Calculated properties

Be2Al2Si2P5N [P1], under uniaxial strain of -3.6% in the [100] direction, other dimensions fixed | r2SCAN meta-GGA (remark: doubtful) | static εr 11.3
RbNaSn2Cl6 [R3] | r2SCAN meta-GGA | static εr 8.0
Ga2Al3P3As2 [Imm2] | DFT (PBEsol) | static εr 11.9
Ga2AlIn4P7 [Imm2] | DFT (PBEsol) (remark: doubtful) | static εr 13.2
LuNbO4 [Cmc21] | DFT (PBEsol) | static εr 30.4 [experimental value: LuNbO4 (C2/c): static permittivity = 17.4 (ceramic, microwave frequency (GHz))]
BaIn2O4 [Fd-3m], at 4.5 gigapascals | r2SCAN meta-GGA | static εr 10.0
Ac2SeSBr2 [P-4m2], biaxially strained by +1% in the (001) plane | DFT (PBEsol) | static εr 13.6
LiTiRhPb [F-43m] | DFT (PBEsol) | static εr 36.0
Rb2AuCuTe2 [C2/m] | DFT (PBEsol) | static εr 8.8
Ca2SnPb3Te6 [C2] | DFT (PBEsol) (remark: doubtful: it relaxed to a cell whose proportions differ from the given one's by over 8%) | static εr 65.4
NaTlCdSe2 [C2/m] | DFT (PBEsol) (remark: doubtful) | static εr 17.1
magnesium fluoride [Fd-3m] | r2SCAN meta-GGA | static εr 2.4 [experimental value: MgF2 (P42/mnm): static permittivity = 5.1]